Calculated properties

Within ωB97M-V/SMD//B3LYP-D4, the intermediate (IM) on the aqueous-phase pathway for Sc–O bond breaking by HF in the Sc(OH)2(H2O)-OSc(OH)2(H2O) cluster model of Sc2O3 (3 further explicit waters, etchant at 1 mol/L, a path on which the metal first binds the new group; at this point: with the bond whole and a new group other than water on the metal) is found to have a Sc-O Wiberg bond order (bond to the leaving group) of 0.50, an intrinsic atomic orbital charge on the central Sc of 1.38 e, an intrinsic atomic orbital charge on the leaving O of -0.84 e and a Sc-F Wiberg bond order (new bond) of 0.61.
the second intermediate in the aqueous cleavage of the Sc-O bond of ScCl2(H2O)-OSc(OH)2(H2O) (a cluster model of Sc2O3) by HF2⁻ (3 further explicit waters, etchant at 1 mol/L, a path on which the metal first binds the new group; at this point: with the bond whole and a new group other than water on the metal) was studied in ωB97M-V/SMD//B3LYP-D4, where its Sc-O Wiberg bond order (bond to the leaving group) equals 0.39, its intrinsic atomic orbital charge on the central Sc equals 1.20 e and its intrinsic atomic orbital charge on the leaving O equals -0.85 e.
the third transition state in the aqueous cleavage of the Sc-O bond of Sc(OH)F(H2O)-OSc(OH)2(H2O) (a cluster model of Sc2O3) by H2O2 (keeping its O-O bond) (3 further explicit waters, etchant at 1 mol/L, a path on which the metal first binds the new group; at this point: Sc-O breaks) was studied in ωB97M-V/SMD//B3LYP-D4, where its Sc-O Wiberg bond order (bond to the leaving group) equals 0.07, its intrinsic atomic orbital charge on the central Sc equals 1.46 e and its intrinsic atomic orbital charge on the leaving O equals -0.84 e.
Within ωB97M-V/SMD//B3LYP-D4, the third intermediate in the aqueous cleavage of the Sc-O bond of Sc(OH)2(H2O)-OSi(OH)3 (a cluster model of a silicate of Sc) by HF2⁻ (3 further explicit waters, etchant at 1 mol/L, a path on which the metal first binds the new group; at this point: with the bond whole and a new group other than water on the metal) is found to have a Sc-O Wiberg bond order (bond to the leaving group) of 0.27, an intrinsic atomic orbital charge on the central Sc of 1.40 e and an intrinsic atomic orbital charge on the leaving O of -0.88 e.
the first transition state for Sc–O bond cleavage in ScCl2(H2O)-OSc(OH)2(H2O) (Sc2O3 cluster model) by HCl in water (3 further explicit waters, etchant at 1 mol/L, its parts already together, a path on which the metal first binds the new group; at this point: Sc-Cl forms) was studied in ωB97M-V/SMD//B3LYP-D4, where its Sc-O Wiberg bond order (bond to the leaving group) equals 0.52, its intrinsic atomic orbital charge on the central Sc equals 1.15 e, its intrinsic atomic orbital charge on the leaving O equals -0.82 e and its Sc-Cl Wiberg bond order (forming bond) equals 0.16.
the transition state in the aqueous cleavage of the Sc-O bond of ScCl2(H2O)-OSc(OH)2(H2O) (a cluster model of Sc2O3) by acid hydrolysis with H3O⁺ (3 further explicit waters, etchant at 1 mol/L, hydrolysis; at this point: Sc-O breaks) was studied in ωB97M-V/SMD//B3LYP-D4, where its Sc-O Wiberg bond order (bond to the leaving group) equals 0.06, its intrinsic atomic orbital charge on the central Sc equals 1.20 e and its intrinsic atomic orbital charge on the leaving O equals -0.83 e.
TS4 for the aqueous cleavage of the Sc-O bond in the ScF2(H2O)-OSc(OH)2(H2O) cluster model of Sc2O3 by HF2⁻ (3 further explicit waters, etchant at 1 mol/L, a path on which the metal first binds the new group; at this point: Sc-O breaks) was studied in ωB97M-V/SMD//B3LYP-D4, where its Sc-O Wiberg bond order (bond to the leaving group) equals 0.06, its intrinsic atomic orbital charge on the central Sc equals 1.48 e and its intrinsic atomic orbital charge on the leaving O equals -0.72 e.
Within ωB97M-V/SMD//B3LYP-D4, the first intermediate in the wet H2O2 etch of Sc2O3, cleaving the Sc-O bond of the cluster model Sc(OH)2(H2O)-OSc(OH)2(H2O) in aqueous solution with the O-O bond of H2O2 retained (3 further explicit waters, etchant at 1 mol/L, a path on which the metal first binds the new group; at this point: with the bond whole and a new group other than water on the metal) is found to have a Sc-O Wiberg bond order (bond to the leaving group) of 0.46, an intrinsic atomic orbital charge on the central Sc of 1.32 e and an intrinsic atomic orbital charge on the leaving O of -0.82 e.
Within ωB97M-V/SMD//B3LYP-D4, the third transition state in the aqueous cleavage of the Sc-O bond of Sc(OH)2(H2O)-OSi(OH)3 (a cluster model of a silicate of Sc) by HCl (3 further explicit waters, etchant at 1 mol/L, its parts already together, a path on which the metal first binds the new group; at this point: Sc-O breaks) is found to have a Sc-O Wiberg bond order (bond to the leaving group) of 0.06, an intrinsic atomic orbital charge on the central Sc of 1.28 e and an intrinsic atomic orbital charge on the leaving O of -0.88 e.